DFT results

Formula, Symmetry, Theory, Remark, Result
ordered In0.2Al0.8As0.8P0.2, R3m, r2SCAN meta-GGA, -, formation energy -0.58 eV per atom
NiRhSc2, P4/mmm, r2SCAN meta-GGA, without LO-TO splitting, highest zone-center phonon 310 cm⁻¹
Al3Cu, P4/nmm, DFT (PBEsol), -, density of states within about 0.2 eV of the Fermi level 0.336 states/eV per atom
TaNa2RbSe4, I-42m, DFT (PBEsol), -, elastic constant C44 4.76 GPa